Simulation summary

Q: What does r²SCAN+rVV10 give for Ta6Mo5Co (Immm, orthorhombic)?
A: The ΔE_f is -0.17 eV atom⁻¹.

Task: estimate the MS0 result for Fr2Pd3Te4 (Fmmm, orthorhombic) (remark: doubtful: it includes the strain energy of another functional's geometry).
Answer: ΔE_f -0.76 eV atom⁻¹

Task: estimate the PET-OMat-S (machine-learned potential) result for Sr4Ag2Cu2Bi3As (Imm2).
Answer: ΔE_f -0.56 eV atom⁻¹

Task: estimate the r2SCAN result for Co2Pd2Ni (R3m, rhombohedral) (remark: doubtful: it includes the strain energy of another functional's geometry).
Answer: ΔE_f 0.07 eV atom⁻¹